formula & space group & system & functional & remark & CBM depth below vacuum [eV] \\
\hline
BiSbTe₃ & R3m & ultrathin sheet, 3 ML & optB86b-vdW & doubtful & 4.51 \\
TiSnO₄ & I-4m2 & (100) surface plane, 5.8 Å slab & HSE03 & - & 3.87 \\
WSeTe & R3m & sheet, 3 layers & r²SCAN+D3(BJ) & doubtful & 3.26 \\
scheelite-type lead(II) molybdate & - & (001) surface plane, 6.0 Å slab & PBE & - & 3.81 \\
germanium carbide & - & ultrathin sheet & PBE & - & 2.78 \\
disilicon dinitride oxide & Cmc2₁ & (010) surface plane, 5.5 Å slab & PBE0@PBE & - & 2.85 \\
HfZr₂Se₆ & P-31m & ultrathin sheet, 1 monolayer & PBE+D3(BJ) & - & 5.09 \\
In₃Al₂NAs₄ & R3m & (010) surface plane, 4.0 Å slab & PBE+D4 & - & 3.72 \\